DFT results

FeIr₅In₄ (space group No. 123) by DFT (r2SCAN) → net magnetization 0.44 μB per atom
LiMn₃Pt₄Sn₄ (space group No. 215) by DFT-PBEsol → net magnetization 0.92 μB per atom
Pd₅Ni(10-10) surface (space group No. 155), 6.7 Å thick by GAM → net magnetization 0.45 μB per atom
La2CoAlO6 (space group R-3), (11-20) surface, 5.4 Å film by DFT (r2SCAN) → net magnetization 0.40 μB per atom
CaV₃O₈(1 1 0) surface (space group No. 12), 14.0 Å thick by LDA+U → net magnetization 0.08 μB per atom
Co2Ni3Cu2 (space group I4mm) by SOGGA → net magnetization 0.71 μB per atom
Zr2VSe6 (space group R-3), sheet, 2 layers by r²SCAN+D3(BJ) → net magnetization 0.12 μB per atom
CoNi3 (space group P-6m2), (11-20) surface, 6.1 Å film by DFT-PBEsol → net magnetization 0.96 μB per atom
HfIrCoIn(1 1 0) surface (space group No. 216), 4.5 Å thick by DFT (r2SCAN) → net magnetization 0.16 μB per atom
CoPd₂(1 0 0) surface (space group No. 12), 9.7 Å thick by HISS (remark: doubtful: the cells may be in different spin or electronic states, so their differences needn't come from the stated change) → net magnetization 0.95 μB per atom
PrIrGe (space group No. 62) by PBEsol+SOC → net magnetization 0.67 μB per atom
MnCr₂TaO₈, slab cut parallel to the (010) plane, thickness t ≈ 10 Å (ordered-cell indices) by hybrid DFT (HSE06) (remark: not the ground state) → net magnetization 0.67 μB per atom
K₂MnH₆(1 1 0) surface (space group No. 225), 5.7 Å thick by DFT (r2SCAN) → net magnetization 0.33 μB per atom
CrWN2 (space group R3m), (11-20) surface, 4.3 Å film by hybrid DFT (HSE06) (remark: not the ground state) → net magnetization 0.96 μB per atom
TbNi2P2 (space group I4/mmm) by DFT (r2SCAN) → net magnetization 1.19 μB per atom
VNbO4 (space group Pbcn), (010) surface, 5.7 Å film by DFT-PBEsol → net magnetization 0.32 μB per atom